With HSE06, we obtain for La on Al's site in alpha-Al2O3 in R-3c (charge +2, spin 1, about C1 symmetry, nucleus: Al with 6 O at 1.84 to 1.98 Å, 1.88 Å from the atom with the most spin) (remark: the isotropic part lacks core polarization) a smallest-magnitude principal value of the ²⁷Al hyperfine tensor of -5.78 MHz, an intermediate-magnitude principal value of the ²⁷Al hyperfine tensor of -6.75 MHz and a largest-magnitude principal value of the ²⁷Al hyperfine tensor of -7.11 MHz.

With HSE06, we obtain for a vacancy of N in wurtzite AlN in P63mc (charge -2, spin 1/2, about Cs symmetry, nucleus: Al with 4 N at 1.87 to 1.91 Å, 3.35 Å from the atom with the most spin, mean of 2 alike) (remark: the isotropic part lacks core polarization) a smallest-magnitude principal value of the ²⁷Al hyperfine tensor of 11.9 MHz, an intermediate-magnitude principal value of the ²⁷Al hyperfine tensor of 12.2 MHz and a largest-magnitude principal value of the ²⁷Al hyperfine tensor of 14.6 MHz.